r2SCAN predicts that Y2NbO5 (space group C2/m) has a net magnetic moment μ of 0.0 μB/atom.

r2SCAN predicts that GaSnTi (space group No. 1) has a ΔEf of -0.3 eV atom⁻¹.

r2SCAN+rVV10 gives CuNiS4Y (space group No. 62) a computed band gap Eg of 0.0 eV.

r2SCAN+DMFT on the frontier bands at 600 K gives K2NbSe3 (space group No. 12) (bands: r2scan, kelvin: 600) a single-axis instantaneous local moment (frontier-band DMFT) of 1 μ_B.

r2SCAN+rVV10 predicts that Ni4P3Ti2 (space group No. 6) has a D_calc of 6.60 g cm⁻³, a signed distance to the hull of all other phases (positive above) of 12 meV per atom, an atomisation energy per atom of 5.39 eV atom⁻¹ and a N(EF) of 0.59 per eV per atom.

r2SCAN+rVV10 gives Zn2SeS (space group Pna21) a ΔEf of -0.9 eV atom⁻¹.

r2SCAN+U gives CuPdO2 (space group I41/amd) a volume of 12 A^3/atom.

r2SCAN+rVV10 predicts that CrGaGeS5 (space group No. 2) has a volume of 22 A^3/atom.

r2SCAN predicts that GeSc2Sn (space group No. 11) has a ΔEf of -0.8 eV atom⁻¹.

constrained RPA (on r2SCAN's bands without spin) gives AlO6RuSr2 (space group No. 225) (bands: r2scan) a partially screened Coulomb interaction U of the frontier d bands (cRPA) of 2.9 eV, a JH (cRPA, frontier d bands) of 0.23 eV, a U/W for the frontier d manifold in the constrained random-phase approximation of 2.13 and an energy needed to transfer an electron from one ion to another, normalized by its orbitals' broadening from hopping of 2.67.

r2SCAN+U gives Mo19O49 (space group No. 1) a net magnetic moment μ of 0.0 μB/atom.

r2SCAN gives AgO5SmU (space group No. 14) a volume of 15 A^3/atom.